La2NiGe3 (Fmmm) by r2SCAN -> real part of the dielectric constant at a wavelength of 633 nm 5.1, imaginary permittivity ε″ at 633 nm 19
orthorhombic HfZrPt$_2$ (Amm2) by r2SCAN -> real part of the dielectric constant at a wavelength of 633 nm -1.6, imaginary permittivity ε″ at 633 nm 20